When CdMnPI in Cm (-1% biaxial strain in the (001) plane) is calculated with LDA, the density of states within about 0.4 eV of the Fermi level is 0.412 states/eV per atom, the largest spin moment on one atom is 3.462 μB, the energy relative to the unstrained cell is 0.518 meV/atom and the mean in-plane stress, positive in tension is -0.430 GPa.

We ran PBE on Sn in No. 221 and found that its density of states within about 0.4 eV of the Fermi level is 0.582 states/eV per atom, its shear modulus (Hill average) is 12.73 GPa, its Young's modulus (Hill average) is 35.00 GPa and its highest zone-centre vibration of the computed cell is 108.7 cm⁻¹. Experiment gives Sn (body-centred tetragonal, I41/amd) a shear modulus of 19 GPa. Experiment gives Sn (tetragonal (white tin), I41/amd) a Young's modulus of 53 GPa.

When HfZrFe2Al2 in No. 189 is calculated with PBEsol, the density of states within about 0.4 eV of the Fermi level is 0.851 states/eV per atom, the spin polarisation near the Fermi level is 3.14 % and the largest spin moment on one atom is 0.616 μB.

We ran vdW-DF-cx on WNbAlN3 in No. 190 and found that its density of states within about 0.4 eV of the Fermi level is 0.258 states/eV per atom.

We ran r2SCAN+rVV10 on PtCo7Ge7Si in No. 8 (-3% biaxial strain parallel to (010)) (remark: doubtful) and found that its density of states within about 0.4 eV of the Fermi level is 0.573 states/eV per atom.

We ran PBEsol on Nb2TaCo3 in No. 8 and found that its density of states within about 0.4 eV of the Fermi level is 1.028 states/eV per atom.

We ran PBEsol on YVAs2 in No. 123 and found that its density of states within about 0.4 eV of the Fermi level is 0.765 states/eV per atom and its largest spin moment on one atom is 1.916 μB.

We ran PBEsol on IrAgCuAl9 in No. 99 (+2.25% biaxial strain parallel to (001)) and found that its density of states within about 0.4 eV of the Fermi level is 0.354 states/eV per atom and its mean in-plane stress, positive in tension is 3.897 GPa.